Calculated properties

Sn₃GeSi₂ (#8), neutral Ge-on-Sn antisite (next to 1 Ge and 3 Sn), pure-element reservoirs, 36-atom supercell | PBEsol | formation enthalpy: 0.00 eV
Cs₂GeCl₅I (#107) | PBEsol | cell volume per atom: 31.5 Å^3/atom
HfNb₃Mo₂N₆ (#156) | HISS | mean density of states in a window of roughly ±0.4 eV centred on E_F: 0.279 states/eV per atom
Mg₂SeTe (#166), (11-20) face, 12.1 Å thin film | SCAN | calculated band gap E_g: 1.37 eV
BaRh₂B₂ (#139), neutral H at an interstitial site, periodic cell with 25 atoms | optB88-vdW | mean density of states in a window of roughly ±0.4 eV centred on E_F: 0.292 states/eV per atom
K₂AuAgO₄ (#38), (010) face, 6.4 Å thin film | HSE06 | average nearest-neighbor distance ⟨d_NN⟩: 2.135 angstrom | geometric slab thickness excluding atomic radii: 4.291 angstrom | shortest interatomic contact: 1.976 angstrom
Ba₂MgCu₂ (#127), neutral Ba vacancy, periodic cell with 40 atoms | HSE06 | mean density of states in a window of roughly ±0.4 eV centred on E_F: 0.563 states/eV per atom
MgZn₅Te₆ (#156), Au at the Zn position (site 2 of 5), substitution level 1/15 | LDA (remark: doubtful: it includes the strain energy of another functional's geometry) | ΔE_sub: 1.55 eV
TlMnVCl₆ (#149) | PBEsol (remark: without LO-TO splitting) | maximum zone-center phonon frequency (no LO-TO splitting): 306 cm^-1
Hg3STe2 (Imm2), (100) surface, 4.5 Å film | optPBE-vdW | ionization potential (IP): 5.47 eV
In₈Se, thin film exposing the (100) face, ≈11-Å-thick layer | r2SCAN | work function Φ: 4.00 eV
Zr₅Ta₃Co₂Ni₂ (#8) | r2SCAN | Ta–neighbour distance averaged over the 15 closest atoms: 3.068 angstrom | Zr–neighbour distance averaged over the 15 closest atoms: 3.087 angstrom
Ba₃Mg₂Cu₂Sb₄ (#164), Sn at the Sb position (4-fold site), substitution level 1/16 | PBEsol | ΔE_sub: 1.29 eV
Pd2Te2SeS (P21) | BEEF-vdW | calculated band gap E_g: 0.00 eV
TaFeRhZn (#216), (110) face, 4.2 Å thin film | MACE-MPA-0 (machine-learned potential) | specific surface energy: 2.00 J m-2
HgZnS2, (100) film, about 10 Å thick (on the ordered crystal's own axes), with Te for the outermost S | r2SCAN-L | electron affinity χ: 3.97 eV
Cu₃NiTe₄ (#215), I at the Te position, substitution level 1/16 | AM05 (remark: doubtful: it includes the strain energy of another functional's geometry) | ΔE_sub: -0.20 eV
CaYAgCu (F-43m) | PBEsol | mean density of states in a window of roughly ±0.4 eV centred on E_F: 0.692 states/eV per atom
Ag₂Cu₂TeO₆ (#12), (010) face, 4.4 Å thin film | HSE06 (remark: not the ground state) | electron affinity χ: 4.55 eV
MgCu₃Ga₂ (#194), (10-10) face, 7.2 Å thin film | HSE06 | calculated band gap E_g: 0.00 eV
ScZnSn (#62), neutral Zn-on-Sn antisite, pure-element reservoirs, 24-atom supercell | HSE06 (remark: doubtful: it includes the strain energy of another functional's geometry) | formation enthalpy: 0.15 eV
Cs₂Sb₂Al₂O₇ (#164), (10-11) face, 8.7 Å thin film | HSE06 | calculated band gap E_g: 3.02 eV
WSi2O6 (C2/c), (001) surface, 4.8 Å film | TASK | electron affinity χ: 4.76 eV
Lu4B3C4 (P2/m), neutral C vacancy (site 1 of 2), 44-atom cell | PBEsol | mean density of states in a window of roughly ±0.4 eV centred on E_F: 0.212 states/eV per atom